According to r2SCAN meta-GGA, the (213) surface of ScZn8Si7Sb16 in I-4 has an E_surf of 0.63 J/m2.